DFT results

[DFT (r2SCAN)] chalcopyrite ZnSnAs2 (103) (I-42d, #122): surface energy = 0.76 J/m²
[r2SCAN+rVV10] Ag2CrO4 (100) (Pnma, #62), treated as non-magnetic: surface energy = 0.65 J/m²
[DFT (r2SCAN)] Hf6N (10-10) (P-31m, #162): surface energy = 1.99 J/m²
[DFT (r2SCAN)] Y3CuAl3Si2 (21-31) (P-62m, #189): surface energy = 1.35 J/m²
[DFT (r2SCAN)] Ba2YAs3 (021) (C2/m, #12) (remark: perhaps lowered by a distortion): surface energy = 0.14 J/m²
[DFT (r2SCAN)] AgHg2InTe4 (102) (I-42m, #121): surface energy = 0.23 J/m²
[DFT (r2SCAN)] Fe3Rh (100) (P4/mmm, #123): surface energy = 2.39 J/m²
[r2SCAN+rVV10] Hg2GeSiSb4 (123) (I-4, #82): surface energy = 0.53 J/m²
[DFT (r2SCAN)] HfZnAl2 (112) (Cmcm, #63): surface energy = 1.39 J/m²
[DFT (r2SCAN)] CaLaMgTaO6 (P21), (110) surface: surface energy = 1.47 J/m²
[DFT (r2SCAN)] W6Mo (R-3), (35-81) surface: surface energy = 3.63 J/m²
[DFT (r2SCAN)] TiTaN2 (210) (P4/mmm, #123): surface energy = 1.78 J/m²
[DFT (r2SCAN)] CdSnAsP (011) (I212121, #24): surface energy = 0.69 J/m²
[DFT (r2SCAN)] ThCo2Ga3 (11-21) (P6/mmm, #191): surface energy = 1.50 J/m²
[DFT (r2SCAN)] Dy3Cu3Sb4 (310) (I-43d, #220) (remark: perhaps lowered by a distortion): surface energy = 1.05 J/m²
[r2SCAN+rVV10] W2SeS3 (P3m1), (10-13) surface (remark: may be polar): surface energy = 1.36 J/m²
[DFT (r2SCAN)] La4Al3O10 (001) (I4/mmm, #139): surface energy = 0.94 J/m²
[r2SCAN+rVV10] K3In4Bi4 (013) (Immm, #71): surface energy = 0.41 J/m²
[DFT (r2SCAN)] Zr2BSb (10-11) (P63/mmc, #194): surface energy = 1.62 J/m²
[r2SCAN+rVV10] Heusler Fe2TiSi (331), treated as non-magnetic: surface energy = 3.66 J/m²
[DFT (r2SCAN)] K3Se5 (011) (P1, #1) (remark: perhaps lowered by a distortion): surface energy = 0.18 J/m²
[DFT (r2SCAN)] Cu2ZnSnTe2Se2 (011) (P1, #1): surface energy = 0.38 J/m²
[DFT (r2SCAN)] GaAl4Sb5 (152) (Imm2, #44): surface energy = 0.64 J/m²
[DFT (r2SCAN)] YCdPb (P-62m), (11-21) surface: surface energy = 0.53 J/m²
[r2SCAN+rVV10] orthorhombic AgInS2 (010): surface energy = 0.54 J/m²
[r2SCAN+rVV10] CdBeS2 (320) (Pna21, #33): surface energy = 0.63 J/m²
[r2SCAN+rVV10] Ni2In-type CaF2 (11-23): surface energy = 0.36 J/m²; vs experiment: CaF2 (Fm-3m): surface energy 0.45 J/m² (experimental)
[DFT (r2SCAN)] BaAuZn2Ge (103) (I4mm, #107): surface energy = 0.69 J/m²
[r2SCAN+rVV10] Ag2ZnBr2Cl2 (10-1) (C2, #5): surface energy = 0.35 J/m²
[DFT (r2SCAN)] Fe13Ge2 (111) (C2/m, #12): surface energy = 2.35 J/m²
[DFT (r2SCAN)] Li2BaMg10 (Fmmm), (011) surface: surface energy = 0.70 J/m²
[r2SCAN+rVV10] SrAu8Bi3 (11-20) (R3m, #160): surface energy = 0.93 J/m²